{"compound": "Cd2SeTe", "space_group": "P3m1", "system": "neutral Cd-on-Te antisite, 36-atom cell", "method": "r2SCAN", "mean outward shift of the defect site's first shell of neighbours [Å]": -0.045, "largest shift of a host atom [Å]": 0.367}